compound & space group & case & method & remark & Fermi contact term of the ¹¹⁹Sn hyperfine interaction [MHz] & anisotropic ¹¹⁹Sn hyperfine coupling constant b (A∥ = a + 2b) [MHz] \\
\hline
rutile SnO2 & P42/mnm & Sc on Sn's site, charge +1, spin 1, about C2v symmetry, nucleus: Sn with 6 O at 2.01 to 2.18 Å, 2.18 Å from the atom with the most spin, mean of 2 alike & r2SCAN on HSE06 geometries & the isotropic part lacks core polarization & 62.0 & 2.73 \\